Computed values

the calcium magnesium aluminum nitride CaMg2Al2N4 [Cm] was studied in PBEsol, where its median of the energy distribution of optical transitions equals 6.513 eV.

arsenopyrite-type rhodium diphosphide was studied in GW (G0W0 from r2SCAN), where its median of the energy distribution of optical transitions equals 4.048 eV.

Within HSE06, M'-yttrium tantalate [P2/c] is found to have a median of the energy distribution of optical transitions of 10.82 eV.

Within BEEF-vdW, La4SOSe4 [Amm2] is found to have a median of the energy distribution of optical transitions of 4.986 eV.

Within MS2, delafossite silver aluminate [R-3m] is found to have a median of the energy distribution of optical transitions of 4.890 eV.

Pb8Se3TeS4 [Pm] was studied in r2SCAN, where its median of the energy distribution of optical transitions equals 2.963 eV and its mixing enthalpy with respect to P2/m Pb8Se3Te5 and P2/m Pb8Se3S5 equals 14.99 meV/atom.

SnGe2C4Si [I-4] was studied in HSE12, where its median of the energy distribution of optical transitions equals 7.419 eV.

Within HSE06, Cs2TeCl4I2 [I4/mmm] is found to have a median of the energy distribution of optical transitions of 5.614 eV.

Within HSE06, the aluminum indium gallium oxide AlInGa2O6 [P31] is found to have a median of the energy distribution of optical transitions of 11.68 eV.

the cesium strontium bismuth oxide CsSr2BiO5 [Immm] was studied in evGW0@r2SCAN, where its median of the energy distribution of optical transitions equals 10.13 eV.

Within LAK, a Ba-for-Sr substitution (Ba_Sr) in strontium stannate [Imma] (dopant: Ba, 25%) is found to have a median of the energy distribution of optical transitions of 9.585 eV.

Ga6AsP5 [R3] was studied in TASK, where its median of the energy distribution of optical transitions equals 5.462 eV.

Within HSE12, Na4Li4HfSnO8 [P-1] is found to have a median of the energy distribution of optical transitions of 11.05 eV.

Li5AgO4 [C2/m] was studied in HSE06, where its median of the energy distribution of optical transitions equals 6.440 eV.

Within r2SCAN, a Se-for-S substitution (Se_S) in magnesium sulfate [I-4] (1/4 substitution) is found to have a median of the energy distribution of optical transitions of 13.01 eV.

Within r2SCAN, the strontium lanthanum copper sulfide SrLaCuS3 [Cmcm] is found to have a median of the energy distribution of optical transitions of 6.011 eV.